First-principles data

crystal, symmetry, method, remark, result
C2H8N2O3, Pna21, r2SCAN+rVV10 shifted to the HSE06 gap, -, n_∞ 1.54; ion-clamped dielectric constant 2.37; real part of the complex refractive index at 589 nm 1.55; birefringence Δn at long wavelengths 0.085; birefringence at 589 nm 0.091; constringence 54
orthorhombic Ca₃ZnIn, "Cmcm, no. 63", DFT (r2SCAN), -, elastic tensor component C11 63.7 GPa; elastic tensor component C12 22.2 GPa; elastic tensor component C13 6.8 GPa; elastic tensor component C22 40.0 GPa; elastic tensor component C23 21.1 GPa; elastic tensor component C33 61.1 GPa
monoclinic GaTeSe₂, "Pm, no. 6", r2SCAN+rVV10, -, incompressibility 23 GPa
monoclinic ordered Mg₀.₇₅Zn₀.₂₅Ga, "C2/m, no. 12", DFT (r2SCAN), -, unscreened Drude ħω_p 7.34 eV; minimum unscreened plasma energy over polarizations 6.18 eV; first (lowest) plasmon energy 13.11 eV; localized surface plasmon resonance quality factor −ε_1/ε_2 at 633 nm 0.57; α_s (opaque sample) 22 %; visible transmittance T_vis at a film thickness of 10 nm 11 %
orthorhombic Ca₄In₃Si, "Pmm2, no. 25", DFT (r2SCAN), "metallic, and in good metals electrons carry most of the heat", K/G 1.82; speed of sound (longitudinal) 4.22 km s⁻¹; transverse sound velocity 2.38 km s⁻¹; Debye-averaged speed of sound 2.64 km s⁻¹; Debye temperature T_D 256 K; minimum lattice thermal conductivity κ_min 0.53 W/mK
monoclinic Zr₄Ir₃Pd, "Pm, no. 6", DFT (r2SCAN), "metallic, and in good metals electrons carry most of the heat", K/G 3.84; speed of sound (longitudinal) 4.39 km s⁻¹; transverse sound velocity 1.93 km s⁻¹; Debye-averaged speed of sound 2.18 km s⁻¹; Debye temperature T_D 245 K; minimum lattice thermal conductivity κ_min 0.66 W/mK
orthorhombic Sr₂RhO₃, "Immm, no. 71", hybrid DFT (HSE06), -, max. abs. magnetic moment per Rh atom (within atomic spheres) 0.54 μB; max. abs. magnetic moment per O atom (within atomic spheres) 0.24 μB
KPu2Br8, P-1, r2SCAN+rVV10, -, site-resolved magnetic moment (Pu) 4.38 μB